α-cristobalite SiO<sub>2</sub>(101) surface with 2.4 trimethylsiloxy groups/nm² and 2.4 OH/nm², etch step (*O)Si(CH3)3 + HF(g) + NH3(g) → (*O)SiF(CH3)2 + CH4(g) + NH3(g) (HF replacing CH3, with NH3 as the proton's relay), simulation cell with a 1.63 nm² cross-section parallel to the surface
functional: r2SCAN+rVV10
remark: not checked against measurements
E<sub>ads</sub> of both molecules together before reaction (negative if bound): -1.56 eV
ΔE<sub>rxn</sub> (separated reactants → separated products): -1.87 eV
lowest reaction energy found among the sites, separated reactants to separated products: -2.02 eV
ΔE<sub>rxn</sub> (separated reactants → adsorbed products, before desorption): -2.52 eV